Simulation summary

Crystal; Space group; Theory; Remark; Result
Li2PbF6; P-31m; LDA; -; "hole effective mass mh* harmonically averaged over directions 4.945 m_0; Hill shear modulus 36.63 GPa; aggregate Young's modulus Y (VRH) 93.90 GPa; c11 108.0 GPa; c12 44.33 GPa"
Cd2CuInS4; I-42m; PBEsol; doubtful: the gap is so narrow that the bands may be inverted; hole effective mass mh* harmonically averaged over directions 0.192 m_0
Mg-Ti-Rh-Ga compound MgTiRhGa; F-43m; LAK; doubtful; hole effective mass mh* harmonically averaged over directions 0.879 m_0
barium sodium gold oxide Ba2NaAuO4; P4/mmm; SCAN+rVV10; doubtful; hole effective mass mh* harmonically averaged over directions 1.215 m_0
B5N4P; I-4; r2SCAN; -; hole effective mass mh* harmonically averaged over directions 0.542 m_0
sodium zinc aluminum telluride NaZn2AlTe4; I-42m; PBEsol; -; "hole effective mass mh* harmonically averaged over directions 0.289 m_0; Hill shear modulus 11.49 GPa; aggregate Young's modulus Y (VRH) 31.37 GPa; c11 51.75 GPa; c12 32.07 GPa"
ordered Sr0.5Ca0.5Mg2PAs; Cm; rev-vdW-DF2; -; hole effective mass mh* harmonically averaged over directions 0.298 m_0
Au3TaSeTe3; R3m; vdW-DF3-opt1; -; hole effective mass mh* harmonically averaged over directions 0.284 m_0